Computed values

Task: estimate the a hydrogen-like model (on r²SCAN+rVV10's band mass) result for interstitial Al in CdSnSb2 (space group I-42d) (remark: a hydrogen-like estimate).
Answer: defect's donor level, below the conduction-band bottom 0.00 eV and defect's deepest level, from the nearer band edge 0.00 eV

Task: estimate the r²SCAN, against HSE06's band edges result for the point defect S_{i} in Al2GeMgN4 (space group #121).
Answer: defect's donor level, below the conduction-band bottom 1.97 eV, defect's acceptor level, above the valence-band top 3.95 eV and defect's deepest level, from the nearer band edge 1.97 eV

Task: estimate the r²SCAN+rVV10, against HSE06's band edges result for the point defect Cd_{As} in AsS3Sb (space group #62).
Answer: defect's donor level, below the conduction-band bottom 1.57 eV, defect's acceptor level, above the valence-band top 0.33 eV and defect's deepest level, from the nearer band edge 0.33 eV

Q: What does r²SCAN, against HSE06's band edges give for the point defect Bi_{Sn} in O10Sn3Ti2 (space group #35)?
A: The defect's donor level, below the conduction-band bottom is 1.74 eV, the defect's acceptor level, above the valence-band top is 1.86 eV and the defect's deepest level, from the nearer band edge is 1.74 eV.

Task: estimate the a hydrogen-like model (on r²SCAN+rVV10's band mass) result for interstitial H in RhAsTe (space group P213) (remark: a hydrogen-like estimate).
Answer: defect's donor level, below the conduction-band bottom 0.04 eV and defect's deepest level, from the nearer band edge 0.04 eV

Task: estimate the r²SCAN, against HSE06's band edges result for the point defect Sc_{Zr} in Zr3N4 (trizirconium tetranitride) (space group #62).
Answer: defect's donor level, below the conduction-band bottom 1.89 eV, defect's deepest level, from the nearer band edge 0.10 eV and dopant acceptor level above the valence-band top 0.10 eV

Task: estimate the r²SCAN, against HSE06's band edges result for the point defect Ru_{Zr} in m-zirconium oxide.
Answer: defect's donor level, below the conduction-band bottom 2.68 eV

Task: estimate the a hydrogen-like model (on r²SCAN's band mass) result for the point defect H_{i} in CdCu2S3SeSn (space group #8) (remark: a hydrogen-like estimate).
Answer: defect's donor level, below the conduction-band bottom 0.01 eV and defect's deepest level, from the nearer band edge 0.01 eV

Task: estimate the r²SCAN+rVV10, against HSE06's band edges result for interstitial Hg in MgHgSeS (space group R3m).
Answer: defect's donor level, below the conduction-band bottom 0.18 eV and defect's deepest level, from the nearer band edge 0.18 eV

Q: What does r²SCAN, against HSE06's band edges give for the point defect Ir_{Si} in As4BeCdSi2 (space group #82)?
A: The defect's donor level, below the conduction-band bottom is 1.21 eV, the defect's acceptor level, above the valence-band top is 1.06 eV and the defect's deepest level, from the nearer band edge is 0.74 eV.

Q: What does r²SCAN, against HSE06's band edges give for Si-site vanadium in SiO2 (silicon(IV) oxide) (space group #221)?
A: The defect's donor level, below the conduction-band bottom is 4.51 eV, the defect's acceptor level, above the valence-band top is 5.41 eV and the defect's deepest level, from the nearer band edge is 2.86 eV.

Task: estimate the r²SCAN+rVV10, against HSE06's band edges result for interstitial Li in monoclinic GeP (space group C2/m).
Answer: defect's donor level, below the conduction-band bottom 0.17 eV, defect's acceptor level, above the valence-band top 0.94 eV and defect's deepest level, from the nearer band edge 0.17 eV